First-principles data

Task: estimate the r²SCAN+rVV10 result for a freestanding sheet of Zr2WTiTe8 in C2/m, no. 12 (1 layer).
Answer: density of states within about 0.2 eV of the Fermi energy 0.629 states/eV per atom

Task: estimate the DFT (LDA) result for Ca6Zn5Sn in Immm, no. 71.
Answer: density of states within about 0.4 eV of the Fermi energy 0.589 states/eV per atom

Task: estimate the DFT (PBEsol) result for a neutral Pd vacancy (site 2 of 5) in Pd14InSb in P4/mmm, no. 123 (32-atom cell, from the pure elements).
Answer: ΔE_f 1.46 eV

Q: What does DFT (PBEsol) give for a (101) thin film of Ta4FeRh (about 8 Å thick)?
A: The work function Φ is 4.41 eV.

Q: What does rMS-RPBEl give for a Se-on-S substitution (next to 1 Ga and 3 Rh) in Rh5GaS8 in F222, no. 22 (1 in 16) (remark: doubtful: it includes the strain energy of another functional's geometry)?
A: The substitution energy E_sub is 0.20 eV.

Q: What does DFT (PBEsol) give for a (001)-oriented surface of Ni8Sn2Sb in Immm, no. 71 (16.4 Å film)?
A: The work function Φ is 4.61 eV.

Q: What does DFT (PBEsol) give for Ta2Cr2MoFe in C2/m, no. 12?
A: The density of states within about 0.4 eV of the Fermi energy is 1.189 states/eV per atom, the degree of spin polarisation around E_F is 8.36 %, the maximum spin magnetic moment on a single atom is 1.190 Bohr magnetons and the alloy formation enthalpy from the R-3m parent compounds Ta2Cr3Fe and Ta2Mo3Fe is 17.34 meV/atom.

Task: estimate the r²SCAN+D3(BJ) result for a (110)-oriented surface of Zr4AuIn3 in P4/mmm, no. 123 (6.6 Å film).
Answer: work function Φ 3.90 eV